DFT results

Compound, System, Theory, "d_min(O–Ru), adsorbate O to surface Ru [Å]", "d_min(C–Ru), adsorbate C to surface Ru [Å]", Longest O–C bond in the adsorbed species [Å], Intra-adsorbate O–H bond length [Å]
adsorbed COOH on Ru(0001) with preadsorbed CH₂CHCHCH₂ at 2.0 per nm², periodic surface cell of 1.02 square nanometres, rev-vdW-DF2, 2.18, 2.02, 1.35, 0.98